Calculated properties

## α-cristobalite SiO2(101) with 4.9 single silanols per nm², O atom (in C6H18N3O3Zr; bonded to O and C; accepting an H bond from O) of the adsorbed product of the step O-Zr(NMe2)3* + O3 → O-Zr(NMe2)2(NMeCH2-OOOH)* (earlier: Zr(NMe2)4 binds at O-H and loses NMe2 as HNMe2), coverage 0.61 per nm²
r2SCAN ΔSCF on r2SCAN+rVV10 geometries results
remark: not checked against measurements; the product may have lower forms
initial-state contribution to the O 1s core-level shift relative to O bonded to O in gas-phase O<sub>3</sub>: -0.76 eV

## TiN(111), with a full layer of O in the places of the next N, and H on one O in three, O atom (in a molecule with no bond to the surface; bonded to H and C; accepting an H bond from O, donating an H bond to O) of intact adsorbed MeOH, coverage 1.08 per nm²
r2SCAN ΔSCF on r2SCAN+rVV10 geometries results
remark: not checked against measurements; an idealized termination
initial-state part of the O 1s shift (relative to O bonded to H and C in gaseous MeOH, after adding the adsorbate-free surface's work function): 0.20 eV

## clean Pt(111), O atom (bonded to Ru) of intact adsorbed RuO4, coverage 0.94 per nm²
r2SCAN ΔSCF on r2SCAN+rVV10 geometries results
remark: not checked against measurements
O 1s BE shift, initial-state part (adsorbate-free surface WF added, reference: O bonded to Ru in gas-phase RuO<sub>4</sub>): -0.76 eV

## adsorbate-free hexagonal La<sub>2</sub>O<sub>3</sub>(0001), O atom (bonded to C, and to La of the surface; accepting an H bond from O) of intact adsorbed acetylacetone (enol), coverage 0.83 per nm²
r2SCAN ΔSCF on r2SCAN+rVV10 geometries results
remark: not checked against measurements; at best metastable, as a reacted form is lower
initial-state part of the O 1s shift (relative to O bonded to C in gaseous Hacac): -0.54 eV